Computed values

CH3C(CH2)N(a) → CH2C(CH2)N(a) + H(a) on NiSi(111)-Ni/Si by harmonic transition-state theory on optB88-vdW//rev-vdW-DF2 (remark: the same calculation in rev-vdW-DF2 missed its lab check on barriers) => log10(kf/s⁻¹) at 200 °C 2.0, log10(kf/s⁻¹) at 300 °C 3.8, log10(kf/s⁻¹) at 400 °C 5.1
Ta(CH3O)(NH3)* → Ta(CH3O)* + NH3* on the N-terminated ε-TaN(10-11) surface by harmonic transition-state theory on rev-vdW-DF2 (remark: this method missed its lab check on barriers) => log10(kf/s⁻¹) at 200 °C 6.4, log10(kf/s⁻¹) at 300 °C 7.6, log10(kf/s⁻¹) at 400 °C 8.4, base-10 logarithm of the per-site reverse rate constant in s⁻¹ at 300 °C and unit coverages 3.2
the reaction CHC* → C2* + H* on Si-terminated C49-TiSi2(021) (axes a < c < b) by harmonic transition-state theory on RPBE//rev-vdW-DF2 => log10(kf/s⁻¹) at 200 °C 0.1, log10(kf/s⁻¹) at 300 °C 2.4, log10(kf/s⁻¹) at 400 °C 4.0, base-10 logarithm of the per-site reverse rate constant in s⁻¹ at 300 °C and unit coverages 4.9
the reaction CCHO* + O* → CCO* + OH* on Ru(10-15) by harmonic transition-state theory on RPBE//rev-vdW-DF2 => log10 of the forward rate constant in s⁻¹ at 200 °C, per site at unit coverages -8.7, log10 of the forward rate constant in s⁻¹ at 300 °C, per site at unit coverages -4.9, log10 of the forward rate constant in s⁻¹ at 400 °C, per site at unit coverages -2.1, base-10 logarithm of the per-site reverse rate constant in s⁻¹ at 300 °C and unit coverages -2.9